crystal  symmetry  system  theory  remark  result
Mo2Fe3Ni4  C2/m  -  GGA-PBEsol  -  atomic volume 11.4 Å³ per atom
PtZn₇  Fm3̄m, #225  +0.5% equibiaxial strain in (110)  WC  doubtful: the k-mesh, or the interpolation on it, may be too coarse  atomic volume 13.6 Å³ per atom
ZrSn2S2Se4  Cm  -  optPBE-vdW  -  atomic volume 26.7 Å³ per atom
ordered SnS₀.₂₅Se₁.₅Te₀.₂₅  P3m1, #156  -  BEEF-vdW  doubtful: it includes the strain energy of another functional's geometry  ΔH_f -0.28 eV atom⁻¹
Nb3VRh4  I4/mmm  -  GGA-PBEsol  -  atomic volume 14.8 Å³ per atom
CuRhAl₄  Cmmm, #65  -  PET-OMat-S (machine-learned potential)  -  ΔH_f -0.43 eV atom⁻¹
Ti₄AlSn  P6̄m2, #187  -  LAK  -  DOS within ~0.2 eV of E_F 0.857 states/eV per atom
Pt₄NiCu₃  P4/mmm, #123  +1.5% uniaxial deformation along [100]  PBEsol+DMFT  -  calculated E_g 0.00 eV
HfZrMo4O16  C2  +0.5% biaxial strain in the (001) plane  GGA-PBEsol  doubtful  hole conductivity effective mass (directional harmonic mean) 2.085 m_e
ordered Cd₀.₇₅Hg₀.₂₅Te  Fmm2, #42  -  Stillinger-Weber (force field)  -  atomic volume 33.9 Å³ per atom
Ti4Pt2Si3Ge  Amm2  -  LAK  -  DOS within ~0.2 eV of E_F 0.556 states/eV per atom
GeBi₄S₇  Cm, #8  -  rev-vdW-DF2  -  atomic volume 24.9 Å³ per atom
In₆PAs₅  C222, #21  +2% equibiaxial strain in (100)  SOGGA11  -  calculated E_g 0.00 eV
V₃Se₄  P1̄, #2  +1.5% uniaxial deformation along [100]  GGA-PBEsol  -  DOS within ~0.4 eV of E_F 0.625 states/eV per atom; largest local spin magnetic moment μ_spin 1.594 μB; energy relative to the unstrained structure 1.684 meV atom⁻¹; uniaxial stress (tension positive) 2.103 GPa
Co₂NiCu₂  C2/m, #12  -  EAM (force field)  -  compression modulus 148 GPa
Sc₄GeSe₃  P2/c, #13  -  LDA  -  DOS within ~0.4 eV of E_F 0.452 states/eV per atom
In₃LaAs₂  P3̄m1, #164  -  PET-MAD-S 1.6 (machine-learned potential)  -  VRH shear modulus G 10.17 GPa; aggregate Young's modulus Y (VRH) 28.89 GPa; C11 79.01 GPa; C12 73.86 GPa; C13 29.25 GPa; C33 119.8 GPa
Ag3NbS3Te  R3m  -  PET-MAD-S 1.6 (machine-learned potential)  -  VRH shear modulus G 10.08 GPa; aggregate Young's modulus Y (VRH) 25.76 GPa; C11 39.97 GPa; C12 14.22 GPa; C13 13.46 GPa; C33 21.14 GPa
LaAgSbF  P4/nmm, #129  -1% uniaxial deformation along [001]  HSEsol  doubtful: the gap is so narrow that the bands may be crossed or inverted  calculated E_g (direct) 0.201 eV
C₁₀H₈Br₂Cl₂N₂Pd  P1̄, #2  -  PET-MAD-S 1.6+D3(BJ) (machine-learned potential)  -  lowest zone-center optical phonon frequency (negative if imaginary) 41.22 1/cm
ordered RbTe₀.₇₅Se₀.₂₅  Pm, #6  +3% (001) biaxial strain, out-of-plane dimension fixed  M08-HX  -  calculated E_g (direct) 3.958 eV
VWZn  P3m1, #156  +1% equibiaxial strain in (112̄0)  r²SCAN  -  calculated E_g 0.00 eV
MoMnAs  P4/nmm, #129  -  GGA-PBEsol  not the ground state  compression modulus 120 GPa
CsPbH  P2₁/m, #11  lattice parameters set to CsSnH values  PET-MAD-S 1.6 (machine-learned potential)  -  compression modulus 13 GPa